Within r²SCAN+D4, Xe (xenon) (No. 229) is found to have an energy relative to the fcc structure of 7.52 meV/atom.

Within DFT-LDA, Kr (krypton) (No. 194) is found to have an energy relative to the fcc structure of -0.01 meV/atom.

Within rVV10, hcp Ar (P63/mmc) is found to have an energy relative to the fcc structure of -0.01 meV/atom.

Within RPA@PBEsol, hcp rhodium metal (remark: doubtful: it includes the strain energy of another functional's geometry) is found to have an energy relative to the fcc structure of 69.72 meV/atom.